InGa3Al4As8 (Pm), neutral As vacancy (site 6 of 8), 64-atom cell | DFT-PBEsol (remark: doubtful) | total spin moment ms of the cell: 0.250 Bohr magnetons | largest atomic spin magnetic moment: 0.025 Bohr magnetons
high-pressure clinoenstatite (MgSiO3) (C2/c), As at the Si position (As(Si)), on 1 of 8 sublattice sites | r²SCAN+rVV10 | total spin moment ms of the cell: 1 Bohr magnetons | largest atomic spin magnetic moment: 0.259 Bohr magnetons
cotunnite HfO2 (Pnma), Cu substituting for Hf, 1 in 16 | DFT-PBEsol | total spin moment ms of the cell: 1.056 Bohr magnetons | largest atomic spin magnetic moment: 0.536 Bohr magnetons
LiRuF6 (P312), neutral He interstitial, 24-atom cell | MS-B86bl | total spin moment ms of the cell: 9 Bohr magnetons | largest atomic spin magnetic moment: 2.125 Bohr magnetons
orthorhombic Ca2MgPAs (Cmc2_1), neutral As-site vacancy (V(As)), 30-atom supercell | DFT-r2SCAN | total spin moment ms of the cell: 1 Bohr magnetons | largest atomic spin magnetic moment: 0.081 Bohr magnetons
alpha-As2Te3 (C2/m), Ta substituting for As (6-fold site), 1 in 12 | r²SCAN+D3(BJ) (remark: doubtful: the moment doesn't fit the electron count, so bands are partly filled on this k-mesh) | total spin moment ms of the cell: 1.25 Bohr magnetons | largest atomic spin magnetic moment: 0.728 Bohr magnetons
ferroelectric LiNbO3 (R3c), Er at the Nb position (Er(Nb)), on 1 of 8 sublattice sites | DFT-PBEsol | total spin moment ms of the cell: 5 Bohr magnetons | largest atomic spin magnetic moment: 3.144 Bohr magnetons
monoclinic GeSiN2O (Pc), S at the N position (S(N)) (site 1 of 4), on 1 of 16 sublattice sites | DFT-r2SCAN | total spin moment ms of the cell: 1 Bohr magnetons | largest atomic spin magnetic moment: 0.182 Bohr magnetons